Calculated properties

- TaNb2Sb3 (Cm, no. 8): DFT-PBE lowest zone-center optical phonon frequency (negative if imaginary) 70.71 cm-1
- InGaAlSb3 (Cm): DFT-PBEsol lowest zone-center optical phonon frequency (negative if imaginary) 44.71 cm-1
- sodium monophosphide (P4/mmm, no. 123): MACE-MPA-0 (machine-learned potential) lowest zone-center optical phonon frequency (negative if imaginary) 121.3 cm-1
- Ge9Si (I-4m2, no. 119): GFN1-xTB (tight binding) lowest zone-center optical phonon frequency (negative if imaginary) 50.05 cm-1
- SnGe (R-3m, no. 166): PET-OMAD-S (machine-learned potential) lowest zone-center optical phonon frequency (negative if imaginary) 37.56 cm-1
- CuPt-ordered In2PAs (R3m): MACE-MPA-0 (machine-learned potential) lowest zone-center optical phonon frequency (negative if imaginary) 52.55 cm-1
- Hf4PtZn (C2/m): SevenNet-l3i5 (machine-learned potential) lowest zone-center optical phonon frequency (negative if imaginary) 49.41 cm-1
- InGa2PAs2 (P3m1): PET-OMat-S (machine-learned potential) lowest zone-center optical phonon frequency (negative if imaginary) 44.89 cm-1
- Cd3Hg3S5Se (P3m1, no. 156): PET-OMAD-S (machine-learned potential) lowest zone-center optical phonon frequency (negative if imaginary) 16.85 cm-1
- CdGe2Te3 (P-3m1, no. 164): SevenNet-l3i5 (machine-learned potential) lowest zone-center optical phonon frequency (negative if imaginary) -58.36 cm-1
- Co3Pd4Ni3 (Cm, no. 8): PET-OMat-S (machine-learned potential) lowest zone-center optical phonon frequency (negative if imaginary) 81.00 cm-1
- Ga2Al2PSb3 (Pm, no. 6), +2.25% equibiaxial strain in (001), other strain components zero: DFT-PBEsol lowest zone-center optical phonon frequency (negative if imaginary) 46.75 cm-1
- AlN (P63/mmc): PET-MAD-S 1.6 (machine-learned potential) lowest zone-center optical phonon frequency (negative if imaginary) 202.0 cm-1
- Co3NiGeSi3 (R3): GFN1-xTB (tight binding) lowest zone-center optical phonon frequency (negative if imaginary) 113.3 cm-1
- Y2FeAlO6 (P4/mmm, no. 123): PET-OMat-S (machine-learned potential) lowest zone-center optical phonon frequency (negative if imaginary) -135.2 cm-1
- BaHfZn2 (P4/mmm, no. 123), +1% axial strain in the [110] direction: DFT-PBEsol lowest zone-center optical phonon frequency (negative if imaginary) 64.29 cm-1
- ZnSnO3 (C2/m): MACE-MPA-0 (machine-learned potential) lowest zone-center optical phonon frequency (negative if imaginary) 80.95 cm-1
- Ga4PAsSb2 (Cm, no. 8): MACE-MPA-0 (machine-learned potential) lowest zone-center optical phonon frequency (negative if imaginary) 50.29 cm-1
- Hf2GeSiO8 (I-4): SevenNet-l3i5 (machine-learned potential) lowest zone-center optical phonon frequency (negative if imaginary) 130.8 cm-1
- Cd3ZnTe4 (Pm): PET-MAD-S 1.6 (machine-learned potential) lowest zone-center optical phonon frequency (negative if imaginary) 25.03 cm-1
- Sn4PbS3Te2 (R3m, no. 160): PET-OMat-S (machine-learned potential) lowest zone-center optical phonon frequency (negative if imaginary) -44.67 cm-1
- NaGe2N3 (Cmc2_1, no. 36), -0.75% axial strain in the [010] direction: DFT-PBE lowest zone-center optical phonon frequency (negative if imaginary) 146.5 cm-1, one-third of the trace of the high-frequency dielectric tensor 5.162, directionally averaged long-wavelength refractive index 2.272
- Cu2InScO4 (P-3m1, no. 164): MACE-MPA-0 (machine-learned potential) lowest zone-center optical phonon frequency (negative if imaginary) 36.11 cm-1
- InAlO3 (R3c, no. 161), biaxial ε∥ = +1.5%, (0001) plane: SevenNet-0 (machine-learned potential) lowest zone-center optical phonon frequency (negative if imaginary) 133.6 cm-1